Calculated properties

Calculations on a substitutional In impurity at the Mo site (In_Mo) (next to 2 Se and 4 Te) in orthorhombic MoSeTe (Pmma, no. 51) (1 in 8) with LDA (remark: doubtful) yield a net spin magnetic moment per cell of 0.333 μB and a maximum local spin moment of 0.100 μB.
Calculations on P substituting for O (site 4 of 6) in CdZn5O6 (P3m1) (16.7% P) with r2SCAN (remark: doubtful) yield a net spin magnetic moment per cell of 0.210 μB and a maximum local spin moment of 0.097 μB.
With MS2, we obtain for a substitutional Bi impurity at the Si site (Bi_Si) (site 3 of 3) in monoclinic ordered Si1.5Ge1.5N4 (Pm, no. 6) (1 in 6) (remark: doubtful) a net spin magnetic moment per cell of 0.500 μB and a maximum local spin moment of 0.106 μB.
Calculations on a substitutional Bi impurity at the Si site (Bi_Si) in 3C-SiC (1 in 27) with PBE (remark: doubtful) yield a net spin magnetic moment per cell of 0.280 μB and a maximum local spin moment of 0.004 μB.
Calculations on Pt substituting for Rh in Rh2O3 (R-3c) (1 in 16) with vdW-DF-cx (remark: doubtful) yield a net spin magnetic moment per cell of 0.291 μB and a maximum local spin moment of 0.069 μB.
Calculations on a neutral N vacancy in r-BN (R3m) (50-atom cell) with rVV10 yield a net spin magnetic moment per cell of 1 μB and a maximum local spin moment of 0.047 μB.
Calculations on a substitutional Sb impurity at the Pb site (Sb_Pb) in cotunnite (PbCl2) (Pnma, no. 62) (12.5% Sb) with SCAN yield a net spin magnetic moment per cell of 1 μB and a maximum local spin moment of 0.328 μB.
With PBE, we obtain for a neutral O vacancy (site 2 of 2) in Na5ReO6 (C2/m) (36-atom cell) a net spin magnetic moment per cell of 1.999 μB and a maximum local spin moment of 0.759 μB.
With PBEsol, we obtain for a substitutional Pt impurity at the Co site (Pt_Co) in CsCl-type CoSi (Pm-3m, no. 221) (25% Pt) a net spin magnetic moment per cell of 0.871 μB and a maximum local spin moment of 0.281 μB.
Calculations on a substitutional Y impurity at the Hf site (Y_Hf) in monoclinic Li6Hf2O7 (C2/c, no. 15) (1 in 4) with PW91 yield a net spin magnetic moment per cell of 0.938 μB and a maximum local spin moment of 0.146 μB.
With r2SCAN+rVV10, we obtain for a neutral Ge-on-Cr antisite defect (Ge_Cr) in a sheet of GeCr2SiSe6 (30-atom cell) (remark: doubtful: the moment doesn't fit the electron count, so bands are partly filled on this k-mesh) a net spin magnetic moment per cell of 14.5 μB and a maximum local spin moment of 2.967 μB.
With LDA, we obtain for a substitutional Ga impurity at the Zn site (Ga_Zn) in perovskite KZnF3 (25% Ga) (remark: doubtful) a net spin magnetic moment per cell of 0.406 μB and a maximum local spin moment of 0.314 μB.